O2 on the hfac-covered Rh(211) surface (1.7 hfac nm⁻²), 1.78 nm² cell, hfac: hexafluoroacetylacetonate
functional: rev-vdW-DF2
remark: this method missed its lab check on clean surfaces; an adsorbed state may be short-lived; it may split as it lands; the layer has a lower arrangement that the search missed; the search may have missed a lower arrangement of the layer; the clean surface's cell may differ in width
ΔΔE_ads vs. clean surface (positive = weaker binding): 0.19 eV